[r2SCAN+rVV10] a free-standing (010) film of 6 cation layers cut from polar orthorhombic (Pca21) HfO2, polar axis c, 2×1 cell, bare, doped with 2 N for O and 1 O vacancy per 53 Å² cell, dopants in the middle layers (remark: not checked against measurements; the doped film is only metastable): mean number of cations bound to N = 4, mean bond length of N = 2.125 Å, mean Bader charge of N = -1.66 e, shortest distance from N to N = 3.50 Å, shortest distance from N to O vacancy = 3.89 Å, mean change in the bond vectors far from the dopants = 0.11 Å